{"compound": "Hf6Fe23", "space_group": "Fm-3m", "method": "DFT (r2SCAN)", "net magnetization [Bohr magnetons per atom]": 1.74}
{"compound": "KCaCu2Sb2 (11-22)", "space_group": "P-3m1", "method": "r2SCAN+rVV10", "workfunction [eV]": 3.85}
{"compound": "Lu2CO", "space_group": "P4/mmm", "method": "DFT (r2SCAN)", "volume [Å3/atom]": 13.8}
{"compound": "Sr4Ge3N2", "space_group": "P21/m", "method": "r2SCAN+rVV10", "calculated electronic band gap [eV]": 0.00}
{"compound": "La4Sn3", "space_group": "I-43d", "method": "hybrid DFT (HSE06)", "volume [Å3/atom]": 33.9}
{"compound": "Ca2Nb2O7", "space_group": "Pna21", "method": "DFT (r2SCAN)", "remark": "without LO-TO splitting", "maximum zone-center phonon frequency (no LO-TO splitting) [1/cm]": 925}
{"compound": "Zr2B2C", "space_group": "R-3m", "method": "DFT-PBEsol", "D_calc [g/cm^3]": 6.44, "signed distance to the hull of all other phases (positive above) [meV per atom]": 25, "N(EF) [per eV per atom]": 0.09}
{"compound": "Gd7ScMo6O30", "space_group": "R-3", "system": "temperature: 300", "method": "hybrid DFT (HSE06)", "remark": "without scattering by spins", "lattice thermal conductivity along the most conductive direction at room temperature from the Boltzmann transport equation with HSE06 [W m⁻¹ K⁻¹]": 1.51, "κL,avg (300 K, isotopically pure, BTE, HSE06) [W m⁻¹ K⁻¹]": 1.43, "a-axis lattice thermal conductivity at room temperature (BTE, HSE06) [W m⁻¹ K⁻¹]": 1.38, "b-axis lattice thermal conductivity at room temperature (HSE06, phonon BTE) [W m⁻¹ K⁻¹]": 1.38, "HSE06 lattice thermal conductivity κ_lat in the c direction at room temperature from the phonon Boltzmann equation [W m⁻¹ K⁻¹]": 1.51}
{"compound": "Ag2BeSiTe4", "space_group": "I-4", "method": "DD-RSH-CAM with spin-orbit coupling", "calculated DD-RSH-CAM minimum direct gap minus fundamental gap [eV]": 0.18}
{"compound": "Mg13GeO12", "space_group": "R-3m", "method": "DFT (r2SCAN)", "volume [Å3/atom]": 9.9}
{"compound": "NiAlGe", "space_group": "F-43m", "method": "DFT (r2SCAN)", "pressure coefficient of the highest zone-center phonon frequency [cm⁻¹ per GPa]": 4.18, "Grüneisen constant of the highest-wavenumber vibration at the Brillouin zone centre": 1.94, "pressure-induced shift rate of the highest-frequency Raman peak [cm⁻¹ per GPa]": 4.18, "lowest Grüneisen coefficient of Brillouin-zone-centre vibrations with frequencies exceeding 50 cm⁻¹": 1.94, "bulk modulus K under hydrostatic loading [GPa]": 137, "highest zone-centre vibrational wavenumber excluding the longitudinal-optical (LO) shift [1/cm]": 294}
{"compound": "KHI2", "space_group": "R-3m", "method": "r2SCANh", "net magnetization [Bohr magnetons per atom]": 0.00}
{"compound": "BaNd2MnSeS4", "space_group": "I4/mcm", "method": "DFT (r2SCAN)", "remark": "4f moments left out", "largest atom-resolved magnetic moment [μB]": 4.01, "magnetization [T]": 0.00, "FM stabilisation energy against the most favourable competing order [meV per magnetic atom]": -29}
{"compound": "CdI (0001)", "space_group": "R3m", "method": "r2SCAN+rVV10", "surface formation energy [J m⁻²]": 0.10}
{"compound": "Sr2AuP", "space_group": "Fm-3m", "method": "hybrid DFT (HSE06)", "volume [Å3/atom]": 26.7}
{"compound": "purple plague (AuAl2)", "space_group": "Fm-3m", "system": "spin-orbit: if heavy", "method": "the bands' velocities (r2SCAN, with PBEsol's spin-orbit correction)", "plasma energy ħω_p calculated with r2SCAN, including any SOC shift [eV]": 7.04}